First-principles data

## Sr3CaNi2W2O12 [P1, No. 1]
r2SCAN+U and HSE06 results
remark: signs depend on the cell's orientation
e21 coefficient: 0.06 C m⁻²
e22 coefficient: 0.12 C m⁻²
e23 coefficient: -0.05 C m⁻²
e24 coefficient: -0.13 C m⁻²
e25 coefficient: -0.02 C m⁻²
e26 coefficient: -0.03 C m⁻²